Simulation summary

We ran r²SCAN with spin–orbit coupling on Sr3SiO [Imma, orthorhombic] (remark: The undoped crystal's own electrons and holes change the coefficient by 10 μV/K or more up to 10¹⁸ per cm³ at 600 K and up to 10¹⁹ at 900 K, and the second set's often at heavier doping and lower temperature too. Those values hang on the gap, and on giving electrons and holes the same relaxation time. r2SCAN usually makes a gap too narrow. HSE06 gives these bands a gap of 0.58 eV) and found that its thermopower of the undoped material at 300 K assuming DOS-proportional scattering is 122 μV K⁻¹, its thermopower of the undoped material at 600 K assuming DOS-proportional scattering is -4 μV K⁻¹ and its thermopower of the undoped material at 900 K assuming DOS-proportional scattering is -30 μV K⁻¹.

When Ba2CaWO6 [C2/m] is calculated with DFT (r2SCAN), the E above hull is 0.0 meV per atom, the cohesive energy Ec is 6.19 eV per atom, the calculated density is 6.66 g/cm³ and the formation enthalpy with spin-orbit coupling is -3.068 eV per atom.

When CdGa4P4S [R3m, rhombohedral] is calculated with r²SCAN with spin–orbit coupling, the Sa (undoped, 900 K) is -447 μV K⁻¹ and the intrinsic Seebeck coefficient along the c axis at 900 K is -666 μV K⁻¹.

We ran DFT (r2SCAN) on zinc beryllium sulfide (ZnBeS2) [Pmn2_1, orthorhombic] and found that its vib. free energy (50 K) is 56 meV per atom, its vib. free energy (100 K) is 54 meV per atom, its vib. free energy (200 K) is 44 meV per atom, its vib. free energy (298 K) is 25 meV per atom, its vib. free energy (600 K) is -70 meV per atom and its vib. free energy (1000 K) is -254 meV per atom.